Calculated properties

SrMg₆Zn₄ (space group P-6m2, hexagonal), Al on the Mg site (12-fold site), substituted fraction x = 1/18 / optPBE-vdW / D(E) averaged from about 0.4 eV below to about 0.4 eV above EF: 0.369 states/eV per atom